DFT results

BaLaPd2P2 (No. 12) by PET-MAD-S 1.6 (machine-learned potential) -> V/N 22.7 A^3/atom
In2Ga4Te3S3 (No. 8) by MACE-MPA-0+D3(BJ) (machine-learned potential) -> lowest optical-branch frequency at the BZ center (negative for an imaginary mode) 38.33 cm-1
β-Al2TiO5 (Cmcm), Cr substituting for Ti, 1 in 6 by r²SCAN -> substitutional energy 3.80 eV
Cs2IrPdO6 (No. 164), Cs_i^0 center, 30 atoms per supercell by r²SCAN (remark: not the ground state) -> maximum atomic displacement in the host lattice 1.000 Å